normal spinel magnesium aluminum oxide, Pb dopant on a Mg site
functional: r2SCAN meta-GGA
dNN(Pb–O) at q = +2: 2.01 Å
lead displacement from the lattice site in the +2 charge state: 0.01 Å

wurtzite AlN [P63mc], Zr on Al's site next to a vacancy of N, charge 0, spin 1, about Cs symmetry, nucleus: Zr with 4 N at 2.10 to 2.86 Å, part of the defect and with the most spin
functional: PBEsol on HSE06 geometries
remark: hardly checked against measurements for such a metal; the orbital term is left out, and may be large; the isotropic part lacks core polarization
⁹¹Zr anisotropic hyperfine coupling constant b (A∥ = a + 2b): -6.55 MHz

Ge(100)-(2×1), with one OH and one H on each dimer, and every OH on the same side of the row, adsorbed product of the step O-H* + MgCp2 → O-Mg(C5H5)* + CpH, coverage 0.78 per nm²
functional: r2SCAN on r2SCAN+rVV10 geometries
remark: the product may have lower forms
adsorbate-induced VL shift vs. the surface before adsorption: 0.20 eV

α-quartz silicon dioxide [P3_221], Ga–Li complex (Ga(Si)–Li(i)), charge +1, spin 1/2, about C1 symmetry, nucleus: O with 1 Si at 1.61 Å, 1 Ga at 1.81 Å and 1 Li at 1.94 Å, 3.02 Å from the atom with the most spin
functional: r2SCAN on HSE06 geometries
remark: HSE06, which gave the structure, may spread the hole too far
¹⁷O quadrupolar coupling constant CQ: -4.73 MHz
Voronoi spin population of the atom: 0.040 electrons

cyclo[CH2CH2CH2CH2CH2]* on Si/Ti-terminated Ti5Si3(0001)
functional: rev-vdW-DF2
remark: the program warned about an electronic state
ΔZPE of adsorption: -0.03 eV
sum of net atomic Bader charges over the adsorbate: -0.16 e
change in work function due to adsorption of one adsorbate per 1.44 nm²: -0.82 eV
top harmonic vibrational frequency of the adsorbed species: 3027 cm-1

4H-silicon carbide [P6_3mc], Be dopant on a Si site, 4H polytype, charge -1, spin 1/2, on the hexagonal site of Si, about Cs symmetry, nucleus: Si with 4 C at 1.86 to 1.90 Å, 1.86 Å from the atom with the most spin
functional: HSE06 hybrid DFT
remark: the isotropic part lacks core polarization
smallest-magnitude principal value of the ²⁹Si hyperfine tensor: 24.7 MHz
middle principal silicon-29 HFC value by magnitude: 24.8 MHz
largest-magnitude principal value of the ²⁹Si hyperfine tensor: 26.5 MHz

WC [P-6m2], WC-type structure, in shear on (11-20) along [0001], other stresses relaxed
functional: RPBE
remark: not checked against measurements
critical engineering shear strain at the stress peak: 21 %

F/a-HfO2 at 6.7 F atoms nm⁻², C atom (bonded to H, O and 2 C) of intact adsorbed iPrOH, adsorption density 0.84 nm⁻²
functional: r2SCAN ΔSCF on r2SCAN+rVV10 geometries
remark: not checked against measurements; one small patch, and a learned potential made the glass; the surface is metastable, as it has a lower form; a bond of the surface opens
C 1s ΔBE relative to C bonded to H, O and 2 C in gaseous isopropyl alcohol: 0.30 eV
initial-state part of the C 1s shift (relative to C bonded to H, O and 2 C in gaseous iPrOH): 1.34 eV
final-state (screening) part of the C 1s shift (relative to C bonded to H, O and 2 C in gaseous iPrOH): -1.04 eV

ZrCl4 on the As-dimer-terminated GaAs(100)-(2×2) surface with one H on each dimer, molecular adsorbate, areal density 0.78 nm⁻²
functional: r2SCAN+rVV10
remark: not checked against measurements
electronic adsorption energy ΔE_ads, exothermic negative: -0.93 eV

copper dialuminide [I4/mcm], niobium atoms randomly occupying aluminum lattice sites, mean over directions with stationary atoms, defect-to-lattice-site ratio 6.2:100, or 9% of the aluminum positions
functional: PBEsol + Kubo-Greenwood
residual (zero-temperature) resistivity: 81.9 μΩ·cm
residual electrical resistivity normalized by defect concentration: 13 μΩ cm per % of sites

AlN with dual cation substitution by Ga (16.7%) and Gd (16.7%) in the layered-hexagonal (h-BN-type) phase, layers held planar, zero external stress, random alloy modelled by one Al32Ga8Gd8N48 SQS
functional: HSE06 on r2SCAN+rVV10 geometries
remark: this method missed its lab check; 4f levels left out
calculated band gap Eg (counting any defect levels): 2.96 eV

substitutional Cu on the Si site at the CoSi2(111)/3C-SiC(111) coincidence interface (both sides Si-terminated), areal solute density 1/1.10 nm⁻², commensurate 9:13 surface cells, θ = 13.9°, ε(SiC) = 1.5%, 1.5%
functional: r2SCAN meta-GGA
remark: this method missed its lab check; an idealized interface, with no sites tried inside the SiC
Rice-Wang embrittlement energy per solute atom, signed negative for embrittlers and positive for cohesion enhancers, solute ending up on the CoSi2 fracture surface: 0.14 eV
shift in the work of separation per unit interface area due to segregation, for cleavage leaving the solute on CoSi2: 0.02 J m-2

reactant complex of the gas-phase reaction MoH2Cp2 + SiCl(OSiH3)3 → MoHCp2Cl + SiH(OSiH3)3, singlet; second reactant: a molecular model of a chloride; surface modeled: silica
functional: PBE0-D3(BJ)//ωB97X-D3(BJ)
remark: not checked against measurements
ΔH_298 with respect to the isolated reactants: -33.8 kJ mol⁻¹

clean Ru(0001) + 11.9 O/nm², recoil ejection of O from the surface, single trajectory, topmost O bonded to 3 Ru atoms of the slab and given 5.392 eV of kinetic energy along the outward normal, 0.76 nm² supercell, T = 0 K
functional: r2SCAN molecular dynamics
pull-back force on O at 7.06 fs: 5.02 eV/Å
pull-back force on O at 16.97 fs: 2.51 eV/Å
pull-back force on O at 32.61 fs: 0.83 eV/Å
pull-back force on O at 53.61 fs: 0.26 eV/Å

C [Fd-3m], Ge on C's site next to O on C's site, charge -2, Cs symmetry
functional: r2SCAN meta-GGA
O–C bond length at the defect: 1.256 Å
total spin magnetic moment: 0 Bohr magnetons

excess oxygen atom in a-Mo2C, before zero-point correction, for one supercell, atom in its lowest-energy position 2.05 Å, 2.06 Å, 2.10 Å and 2.11 Å from four nearby Mo atoms
functional: r2SCAN meta-GGA
remark: not checked against measurements; a most stable site has a host atom moved to another place, and a lower one may have been missed; a learned potential made the glass
solution energy Es per dissolved atom at the energetically preferred site, from O2 gas (spin S = 1): -2.55 eV

H3PO4 attack on a Ge(OH)3-OGe(OH)3 cluster representing GeO2 with Ge–O bond rupture in aqueous medium, 2 additional explicit water molecules, 1 M etchant, associative mechanism
functional: ωB97M-V/SMD//B3LYP-D4
remark: this method missed its lab check
electronic energy change on forming the reactant complex from the isolated reactants: -70.0 kJ mol⁻¹
ΔE‡_el (separated reactants → TS1, Ge-O bond formation): -44.8 kJ mol⁻¹
Eel(INT1, adduct) − Eel(separated reactants): -60.1 kJ mol⁻¹
relative electronic energy of TS2 (H transfer, separated reactants as zero): -32.1 kJ mol⁻¹
electronic energy of the adduct intermediate IM2 with respect to the separated reactants: -49.7 kJ mol⁻¹
ΔE(TS3, Ge–O cleavage) relative to isolated reactants: -42.2 kJ mol⁻¹

amorphous In-Ga-Zn-O (In:Ga:Zn = 5:1:6), O atom (bonded to 2 In and 2 Zn; 3.83 Å from the defect) at interstitial H (charge -1; as a hydroxyl; nearest metals Zn at 2.4 Å, Zn at 2.4 Å, In at 2.6 Å, In at 2.7 Å and Ga at 3.1 Å)
functional: r2SCAN meta-GGA
remark: not checked against measurements; a learned potential made the glass; it may ionize in a larger cell; metals trap two of the electrons, and in HSE06 such forms are almost never as stable as charge +1; without the cell's charged background, about 0.2 eV higher per unit of positive charge; with the core hole its sign may differ
ΔEB(O 1s, initial state) with respect to the pristine-film O average: -0.09 eV
ΔEB(O 1s, initial state) with respect to the same site in the defect-free cell: 0.09 eV

TiSi2 [Cmcm], In on Si's site, the lowest of the inequivalent sites
functional: RPBE on r2SCAN geometries
remark: not checked against measurements
solution energy of In relative to bulk In and bulk Si: 1.39 eV

hydroxylated wurtzite ZnO(0001), with 5.6 bridging OH per nm², ordered monolayer of the silanetriol C18H40O3Si (O-H* + R-Si(OH)3 → O-Si(OH)2R* + H2O, R = octadecyl), coverage 3.7 molecules nm⁻², 2 per surface cell
functional: BEEF-vdW on rev-vdW-DF2 geometries
remark: this kind of calculation missed its lab check; the polar slab has an unscreened field; such changes were mostly too negative; the silanes aren't cross-linked; protons moved, so the layer isn't quite the equation's product; includes a rearrangement of the surface
ΔWF upon coating (vacuum-level offset, band bending not included): 2.14 eV

vitreous HfAl2O5, reaction Hf-O + H2 → Hf-H + H-O of one molecule with one Hf-O bond, at one representative 2 Å Hf–O bond, attacked Hf coordinated by 7 O, leaving O by 1 Al and 2 Hf at 103° and 121° to that bond
functional: r2SCAN+rVV10
remark: not checked against measurements; a learned potential made the glass; the search is unsure in glasses with a metal
energy of the molecular precursor state relative to the gas-phase molecule plus the empty glass: 0.76 eV

(0001)-oriented β-Si3N4 with 6.0 NH2 and 6.0 NH surface species per nm², band of the symmetric Mo-Cl stretch of Cl bonded to Mo (one mode per cell) at the reacting site after the step N-H* + MoCl5 → N-MoCl4* + HCl, cell area 1.5 nm²
functional: DFT (PBEsol)
remark: not checked against measurements; other bonds also changed, which the equation doesn't show; the product may have lower forms; less sure, as it couples to atoms that were held
surface-normal component of the infrared intensity per cell: 2.8 km/mol

amorphous Ga-Zn oxide (Ga:Zn = 1:2), Zn atom (neighbours O at 1.97, 2.02 and 2.03 Å; H at 1.62 Å; nearest metal Zn at 2.72 Å; 1.62 Å from the defect) at an O vacancy with one H 2.8 Å away (charge -1; as H on metal; the missing O was bonded to 3 Ga; the metals nearest to the vacant site are Ga at 1.5 Å, Ga at 1.6 Å, Ga at 2.5 Å, Zn at 3.3 Å and Zn at 3.7 Å)
functional: LAK ΔSCF on r2SCAN geometries
remark: not checked against measurements; a learned potential made the glass; metals trap two of the electrons, and in HSE06 such forms are almost never as stable as charge +1; without the cell's charged background, about 0.2 eV higher per unit of positive charge
XPS chemical shift ΔEb of the Zn 2p level relative to its mean in the defect-free film: -0.32 eV

amorphous In-Ga-Zn-O (In:Ga:Zn = 5:1:3), H atom (neighbours In at 1.89 Å (which has 5 O), In at 1.93 Å (5 O), In at 2.31 Å (5 O); nearest O at 2.53 and 2.57 Å) at an O vacancy with one H 3.7 Å away (charge +1; as H on metal; the missing O was bonded to 3 In and 1 Zn; the metals nearest to the vacant site are Zn at 1.6 Å, In at 2.1 Å, In at 2.6 Å, Zn at 3.0 Å and In at 3.0 Å)
functional: LAK on r2SCAN geometries
remark: such values missed their lab check, which had only other elements; a learned potential made the glass
NQCC C_Q for ²H: 0.040 MHz
electric field gradient asymmetry parameter: 0.52

beta-Ga2O3 [C2/m], interstitial Fe, charge +3, 5 unpaired electrons, no free-carrier scattering, 1e20 defects/cm³, averaged over directions
functional: r2SCAN + T-matrix and Boltzmann transport
remark: this method missed its lab check on dopants that give free carriers; the defect's scattering is probably a little low; leaves out scattering by the defect's spin or reorientation
thermal conductivity (lattice part, 200 K): 17.0 W/(m K)
thermal conductivity (lattice part, 400 K): 9.49 W/(m K)
thermal conductivity (lattice part, 600 K): 6.79 W/(m K)

wurtzite gallium(III) nitride, As–Ca complex (As(N)–Ca(Ga)), charge 0, spin 1/2, about C3v symmetry, nucleus: Ca with 4 N at 2.19 to 2.50 Å and 1 As at 2.63 Å, part of the defect, 2.63 Å from the atom with the most spin
functional: HSE06 hybrid DFT
remark: the isotropic part lacks core polarization
isotropic ⁴³Ca hyperfine coupling a: -22.2 MHz
anisotropic ⁴³Ca hyperfine constant b (A∥ = a + 2b): -5.82 MHz

SiH3CH3* ⟶ SiH2CH3* + H* on a 7.6 nm⁻² Si-precovered, Si-terminated IrSi(011) surface (b < a < c), surface cell area 1.57 nm²
functional: rev-vdW-DF2
stretched Si-H bond length in the TS geometry (bond breaking): 1.68 Å
magnitude of the imaginary frequency at the transition state in the rigid-slab approximation: 179 cm-1
total net Bader charge of the adsorbed species in the TS geometry: -0.18 e
ZPE correction to the forward barrier: -0.05 eV

a shorted capacitor of tetragonal (P4mm) BaTiO3 (001) on SrO-ended SrRuO3(001) and under Pt(001), 17 cation planes thick, ending in TiO2, cubic perovskite SrRuO3 and fcc Pt strained to fit the film, abrupt single-domain model, polarized away from the top interface, at the interface that the polarization points away from
functional: r2SCAN+rVV10
remark: not checked against measurements
surface density of contacts between the film's O and the electrode's Pt: 12.7 per nm²
shortest distance from a film oxygen atom to an electrode platinum atom: 2.11 Å
mean contact distance d(O_film–Pt_electrode): 2.11 Å
surface density of contacts between the film's Ti and the electrode's Pt: 25.4 per nm²
shortest distance from a film titanium atom to an electrode platinum atom: 2.93 Å
mean contact distance d(Ti_film–Pt_electrode): 2.93 Å

zinc at the coincidence-lattice interface between Cu(111) and the C-terminated (-1-1-1) face of cubic 3C-SiC, areal solute density 1/0.72 nm⁻², commensurate 13:9 surface cells, θ = 13.9°, ε(SiC) = -1.4%, -1.4%
functional: DFT (PBEsol)
remark: the same calculation in r2SCAN missed its lab check; an idealized interface, with no sites tried inside the SiC; includes a transfer of charge that parted faces wouldn't have
Rice-Wang embrittlement energy per solute atom, signed negative for embrittlers and positive for cohesion enhancers, solute ending up on the SiC fracture surface: -0.93 eV

SiHCl2 adsorbate on delta-Ni2Si(100) indexed with b < a < c, Ni termination, precovered with Cl at 5.7 nm⁻², surface cell area 1.05 nm²
functional: r2SCAN+rVV10//rev-vdW-DF2
remark: the same calculation in rev-vdW-DF2 missed its lab check on clean surfaces; the layer rearranges into a higher form than its reference, and a lower one may exist
energy of formation from HCl(g), SiH4(g) and H2(g): -3.13 eV
E_ads − E_ads(clean surface), positive if weaker: 0.63 eV

Si(110), with one H on each top Si atom, etch step (*Si)SiF3 + HCl(g) → *SiH + SiClF3(g) (HCl breaking the last Si-Si back bond; once the site has reacted with 2 HF), 1.25 nm² cell
functional: transition-state theory on RPBE//r2SCAN+rVV10
remark: r2SCAN+rVV10 missed its lab check on barriers; a lower path may exist
base-10 logarithm of the reaction rate in s⁻¹ per unoccupied site, starting from the gaseous reactant at 1 Torr and 25 °C: -48.7
base-10 logarithm of the reaction rate in s⁻¹ per unoccupied site, starting from the gaseous reactant at 1 Torr and 250 °C: -26.7
base-10 logarithm of the reaction rate in s⁻¹ per unoccupied site, starting from the gaseous reactant at 1 Torr and 600 °C: -14.8

zinc-blende gallium(III) phosphide [F-43m], Si–vacancy complex (Si(Ga)–Va(Ga)), charge 0, spin 1, about Cs symmetry, nucleus: Ga with 4 P at 2.35 to 2.38 Å, 2.35 Å from the atom with the most spin, mean of 2 alike
functional: HSE06 hybrid DFT
remark: the isotropic part lacks core polarization
A_iso(⁶⁹Ga): -24.2 MHz
⁶⁹Ga anisotropic hyperfine parameter b (A∥ = a + 2b): 1.79 MHz